Simulation summary

## BNbO4 [F-43m, No. 216]
BLYP results
lowest ω_opt(Γ) (< 0 if imaginary): 51.77 cm⁻¹

## ordered ZrTe0.5S0.5 [Pmc2_1, No. 26]
HSE results
v_t (polycrystal): 2.820 km/s
θ_D from the mean sound velocity: 332.1 K

## Cs2TaOI4Br [I4mm, No. 107]
WC results
remark: without LO-TO splitting
highest Γ-point phonon frequency: 931 cm⁻¹

## MoNi [P4/mmm, No. 123]
r²SCAN results
theoretical density: 9.933 g cm⁻³
mean NN distance: 2.616 Å
lattice constant a: 2.616 Å
c-axis lattice parameter: 3.779 Å
mean bond length between the Ni site and its 12 nearest neighbours: 2.635 Å

## TiMo2Ru [F-43m, No. 216], under 9 GPa
MS2 results
remark: doubtful
density of states within about 0.2 eV of the Fermi energy: 0.484 states/eV per atom

## La4Pd2Zn2BC [I4/mmm, No. 139]
r²SCAN results
atomic volume: 23.3 Å3/atom

## TaNbPt2S6Se2 [Cm, No. 8], under biaxial strain of -4.5% in the (001) plane, other dimensions fixed
LDA results
density of states within about 0.4 eV of the Fermi energy: 0.376 states/eV per atom

## HfMo4Se10 [P-3m1, No. 164]
HSE results
computed band gap E_g: 0.00 eV

## HfSnS4 [P3m1, No. 156], +1.5% equibiaxial strain in (0001)
vdW-DF-C09 results
atomic volume: 22.8 Å3/atom

## ordered Ga0.5Al0.5As [P2/m, No. 10]
r²SCAN results
incompressibility: 68 GPa

## Pt3Cd2Cu [P-3m1, No. 164]
PET-OMAD-S (machine-learned potential) results
atomic volume: 15.6 Å3/atom

## ZrPtSn [F-43m, No. 216], +3% [001] uniaxial strain
HSE results
computed band gap E_g: 1.23 eV